Computed values

Within SevenNet-0 (machine-learned potential), Ge11C [Cm, #8] is found to have an elastic Debye temperature of 218.2 K.
Sn2CSi5 [Cmm2, #35] was studied in PET-OMAD-S (machine-learned potential), where its elastic Debye temperature equals 403.1 K.
indium gallium aluminum phosphide (InGaAlP3) [Cm, #8] was studied in GFN1-xTB (tight binding), where its elastic Debye temperature equals 356.2 K.
Zn2CdSeTe2 [Cm, #8] was studied in DFT (PBEsol), where its elastic Debye temperature equals 209.9 K.
Within PBE+D3, Li4PH [I4_1/a, #88] is found to have an elastic Debye temperature of 498.5 K.
Within DFT (PBE), lonsdaleite-type elemental tin is found to have an elastic Debye temperature of 198.0 K. In experiments on Sn (white, I41/amd), the Debye temperature is 195 K.
Within DFT (PBEsol), Al2GaBSb4 [Pmm2, #25] is found to have an elastic Debye temperature of 286.1 K.
Within DFT (PBEsol), ScNiZn intermetallic [Cmcm, #63] is found to have an elastic Debye temperature of 398.6 K.
Within DFT (PBE), ordered ZnS0.25Se0.25Te0.5 [P3m1, #156] is found to have an elastic Debye temperature of 244.4 K.
Within PBEsol+D3, ordered Sr0.5Ca0.5S [P4/mmm, #123] is found to have an elastic Debye temperature of 390.1 K.
magnesium cadmium mercury selenide (MgCdHgSe3) [P3m1, #156] was studied in r2SCAN meta-GGA, where its elastic Debye temperature equals 181.5 K.
calcium beryllium nitride (CaBe2N2) [P-3m1, #164] was studied in DFT (PBEsol), where its elastic Debye temperature equals 1067 K.
Within DFT (PBE), PbSi5C6 [P31m, #157] is found to have an elastic Debye temperature of 802.8 K.
Within DFT (PBE), CuAu-ordered InGaSb2 [P-4m2] (remark: doubtful) is found to have an elastic Debye temperature of 206.6 K.
Within DFT (PBE), magnesium cobaltite (MgCo2O4) [Pmmn, #59] is found to have an elastic Debye temperature of 459.6 K.
Within r2SCAN+SOC, ordered AlP0.5As0.25Sb0.25 [R3m, #160] is found to have an elastic Debye temperature of 423.6 K.
Within DFT (PBEsol), scandium aluminum nitride (Sc2AlN3) [Immm, #71] is found to have an elastic Debye temperature of 924.1 K.
zinc-blende cobalt mononitride was studied in DFT (PBEsol), where its elastic Debye temperature equals 464.2 K.
Within r2SCAN meta-GGA, silver indium ditelluride (AgInTe2) [P-4m2, #115] is found to have an elastic Debye temperature of 161.1 K. As measured, AgInTe2 (I-42d) has a Debye temperature of 155.9 K (extrapolated to 0 K).
yttrium scandium indium nitride (YSc4InN6) [Cm, #8] was studied in r2SCAN meta-GGA, where its elastic Debye temperature equals 720.6 K.
Within r2SCAN meta-GGA, ordered AlAs0.5Sb0.5 [P-4m2, #115] is found to have an elastic Debye temperature of 343.5 K.
Within DFT (PBEsol), Cd4SeTe3 [Pmm2] is found to have an elastic Debye temperature of 165.7 K.
Within DFT (PBE), AlB2-type yttrium diboride is found to have an elastic Debye temperature of 781.6 K.
Within DFT (PBEsol), AuAl2 [Fm-3m] (on the lattice of AuIn2) is found to have an elastic Debye temperature of 220.8 K. Measurements on unstrained AuAl2 (CaF2 type, Fm-3m) find a Debye temperature of 297 K (calorimetric, from 1.4-4.2 K heat capacity, low-temperature calorimetry).
ordered Mg0.8Zn0.2Se [I4/m, #87] was studied in PBE+D3(BJ), where its elastic Debye temperature equals 390.6 K.
Ga2NP [Pmc21] was studied in DFT (PBE), where its elastic Debye temperature equals 486.7 K.
YSi2TaO8 [I-4m2, #119] was studied in DFT-LDA, where its elastic Debye temperature equals 633.8 K.
Within DFT (PBEsol), manganese monotelluride (MnTe) [Cmc2_1, #36] is found to have an elastic Debye temperature of 143.0 K. Experiment gives MnTe (hexagonal, P63/mmc) a Debye temperature of 160 K.
Within DFT (PBEsol), vanadium titanium carbide (VTiC2) [P4/mmm, #123] is found to have an elastic Debye temperature of 977.4 K.
Within revPBE, bcc Fe [Im-3m] is found to have an elastic Debye temperature of 443.0 K. Experimentally, Fe (Im-3m) has a Debye temperature of 453 K (calorimetric, heat capacity Debye fit).
AgCu2In intermetallic [P4/mmm, #123] was studied in DFT (PBE), where its elastic Debye temperature equals 222.4 K.
ordered Sn0.1Ge0.9 [R3m, #160] was studied in GFN1-xTB (tight binding), where its elastic Debye temperature equals 271.3 K.